Computed values

FeWS2Se2 (space group C2/m, #12) / r2SCAN / N(E) within ~0.2 eV of E<sub>F</sub>: 0.499 states/eV per atom / spin polarization near E<sub>F</sub>: -0.37 % / largest on-site spin moment: 3.064 μ_B
tetragonal Ir<sub>2</sub>NiSn (space group P4/mmm, tetragonal), in the Co<sub>2</sub>NiSn lattice / LDA / N(E) within ~0.2 eV of E<sub>F</sub>: 0.667 states/eV per atom / average Fermi velocity: 4.009 10⁵ m/s / largest on-site spin moment: 0.000 μ_B